Calculated properties

- a parallel bilayer of H-WTe2 on SnS2 in AbC BcB stacking, sites lettered from the bottom, anions in capitals, strained to a common lattice: optB86b-vdW (remark: not checked against measurements; rough, as the gap is nearly or fully closed; sensitive to the choice of valence shells) energy relative to AbC AbA stacking -10.52 meV per unit cell, interlayer spacing d (between the facing atomic planes) 3.142 Å
- hydroxylated Al2O3(0001) of the α phase, with 15.3 bridging OH groups per nm², reaction O-H* + NbF5 → O-NbF4* + HF (first ligand exchange), periodic cell with a 1.37 nm² cross section: r2SCAN+rVV10 (remark: includes a rearrangement of the surface; other bonds change too) zero-point energy correction to the adsorption energy before reaction 0.05 eV
- β-silicon nitride, N-site vacancy paired with H in an interstitial position, at the N site with 3 Si neighbors (average distance 1.73 Å), spin moment 0 μB in the 0 charge state and 1 μB in the -1 charge state, with the -1 charge state in a metastable structure: r2SCAN meta-GGA (remark: one charge is never the lowest (negative U); such energies were too low in their lab check) classical (Franck-Condon) emission energy for radiative electron capture at charge 0 0.10 eV, vertical photoionization energy for electron emission from charge state -1 1.68 eV, vertical luminescence energy for valence-band hole capture, initial defect charge -1 3.31 eV, vertical valence-band-to-defect transition energy, initial charge 0 4.88 eV
- gas-phase dissociative electron attachment e⁻ + BMe3(PMe3) → BMe2(PMe3)⁻ + CH3: ωB97M-V//ωB97X-D3(BJ) (remark: not checked against measurements) thermochemical reaction threshold ΔE(0 K) 4.00 eV
- gaseous Se(OiPr)2, name: diisopropoxoselenium: binary-encounter-Bethe (BEB) theory on G0W0 levels//ωB97X-D3(BJ) (remark: this method missed its lab check) maximum total ionisation cross section by electron impact 25.2 Å²
- reaction W(CH3)6* + H* → W(CH3)5* + CH4* on Si-terminated tetragonal WSi2(112) precovered with 7.2 H per nm², simulation cell of 1.24 nm² in the surface plane: harmonic transition-state theory on RPBE//rev-vdW-DF2 (remark: the layer rearranges into a higher form than its reference, and a lower one may exist; may be too fast, as any rise to the separated fragments isn't counted) log10 of the forward rate constant in s⁻¹ at 200 °C, per site at unit coverages 5.6, log10 of the forward rate constant in s⁻¹ at 300 °C, per site at unit coverages 6.8, log10 of the forward rate constant in s⁻¹ at 400 °C, per site at unit coverages 7.6
- aqueous WO2(OH)-OWO2OH + HF + H3O⁺ reaction (W–O cleavage, WO3 cluster model), pathway with the new ligand coordinating to the metal first, 3 additional explicit waters, preformed etchant complex at 1 mol/L: PBE0-D3(BJ)/SMD//B3LYP-D4 (remark: this method missed its lab check; the change with temperature is unreliable; rough, as its top isn't a saddle; the metal has fewer neighbors than in many solids, so may react far more easily than its film; the metal may hold too few waters; ωB97M-V's barriers on metals are below measured ones; forms with a further bridge, which can be much lower, were left out) log10 of the Eyring rate constant per bond (s⁻¹) at 80 °C and 1 M preassociated etchant 6.3
- hydroxylated (101) face of α-cristobalite SiO2 with 4.9 OH nm⁻² present as single silanols, band of the rock of CH3 bonded to Si (mixed with the antisymmetric Si-C stretch of CH3 bonded to Si; the 3rd highest in wavenumber of 3 such; 2 modes per cell) at the reacting site before the step O-SiMe3* + SiCl4 → O-SiCl3* + SiMe3Cl (earlier: SiMe3(NMe2) binds at O-H and loses NMe2 as HNMe2), lateral cell size 1.6 nm²: HSE06-D3(BJ) (remark: such values missed their lab check in r2SCAN+rVV10; less sure, as it couples to atoms that were held) intensity-weighted band center in the harmonic approximation 674 cm^-1